{"formula": "oxidative addition reaction IrH(CO)3 + SiH2Cl2 → IrH2(SiHCl2)(CO)3 in the gas phase", "xc": "ωB97X-D3(BJ)", "Hirshfeld atomic charge q(Ir) in the product [e]": -0.03}